First-principles data

Q: What does HSE06 give for Ag2Ga2STe3 in C2 (at a pressure of 1.5 GPa)?
A: The frequency of the lowest Γ-point optical mode (negative values denote imaginary frequencies) is 28.88 cm^-1.

Task: estimate the r2SCAN result for ordered GaSb0.75P0.25 in P-43m (uniaxial strain ∥ [111]: -4.5%).
Answer: frequency of the lowest Γ-point optical mode (negative values denote imaginary frequencies) 60.97 cm^-1

Task: estimate the PBEsol result for magnesium aluminate spinel (-2% biaxial strain parallel to (110)).
Answer: frequency of the lowest Γ-point optical mode (negative values denote imaginary frequencies) 248.3 cm^-1, average lattice thermal conductivity at 300 K 39.53 W/m-K and isotopically pure lattice thermal conductivity κ_pure at 300 K, averaged over x, y and z 40.03 W/m-K
When unstrained MgAl2O4 (spinel, Fd-3m) is measured, the thermal conductivity is 0.15 W/(cm K) (single crystal, 298 K).

Task: estimate the HSE06+D3 result for Mg2Al2S2Se3 in P-3m1 (-4.5% uniaxial strain along [1-100], other dimensions held).
Answer: frequency of the lowest Γ-point optical mode (negative values denote imaginary frequencies) 34.73 cm^-1

Task: estimate the PET-MAD-S 1.6 (machine-learned potential) result for YRhC2 in Amm2 (+2% uniaxial strain along [010], other dimensions held).
Answer: frequency of the lowest Γ-point optical mode (negative values denote imaginary frequencies) 159.3 cm^-1

Task: estimate the PBEsol result for CaHAs in Pnma.
Answer: frequency of the lowest Γ-point optical mode (negative values denote imaginary frequencies) 70.66 cm^-1

Task: estimate the PBEsol result for ordered GaAs0.25Sb0.75 in P3m1 (keeping the In4AsSb3 lattice).
Answer: frequency of the lowest Γ-point optical mode (negative values denote imaginary frequencies) 38.09 cm^-1

Task: estimate the r2SCAN result for CaCdZn2S4 in Amm2 (under uniaxial strain of +1.5% in the [100] direction, other dimensions fixed).
Answer: frequency of the lowest Γ-point optical mode (negative values denote imaginary frequencies) 51.00 cm^-1, average high-frequency dielectric constant 5.013 and polarization-averaged long-wavelength refractive index 2.239